DFT results

## VSn2S6, 2D sheet, in-plane εxx = εyy = -1%
WC results
remark: doubtful
average DOS within approximately ±0.2 eV of the Fermi level: 0.423 states/eV per atom

## gadolinium cuprate (Gd2CuO4) in #139
DFT-PBEsol results
remark: doubtful
average DOS within approximately ±0.2 eV of the Fermi level: 0.109 states/eV per atom
electron spin polarization in an energy window around EF: 10.19 %